Computed values

amorphous SiO2 on (-201) β-Ga2O3, O vacancy (charge +2; 1.3 Å into the amorphous SiO2 from the interface; nearest its centre are O at 2.6 Å, O at 2.7 Å and Si at 2.9 Å) in a stack / PBEsol on HSE06 geometries (remark: atoms' shifts narrowly missed their lab check; one small model of the interface; includes a wider rearrangement of the stack; atoms move off their sites) / initial-state Ga 2p BE with the defect minus that without it, for one atom 3.9 Å from the defect center 0.49 eV / initial-state O 1s BE with the defect minus that without it, for one atom 4.0 Å from the defect center 0.62 eV / initial-state Ga 2p BE with the defect minus that without it, for one atom 4.0 Å from the defect center 0.73 eV / initial-state Si 2p BE with the defect minus that without it, for one atom 4.1 Å from the defect center 0.41 eV